Calculated properties

| formula | system | theory | remark | result |
|---|---|---|---|---|
| gaseous CF3CFCFO | - | ωB97M-V//ωB97X-D3(BJ) | not checked against measurements | EA (adiabatic) 3.03 eV |
| H$_{2}$(ads) → 2 H(ads) on Ir(111) with 6.8 preadsorbed I atoms per nm² | slab cell with a surface area of 1.03 nm² | harmonic transition-state theory on rev-vdW-DF2 | this method missed its lab check on clean surfaces' barriers; an adsorbed state may be short-lived; getting through the layer probably has a higher barrier; no saddle was found on the path | log10 of the forward rate coefficient in s⁻¹ at 200 °C 8.3; log10 of the forward rate coefficient in s⁻¹ at 300 °C 8.7; log10 of the forward rate coefficient in s⁻¹ at 400 °C 9.0 |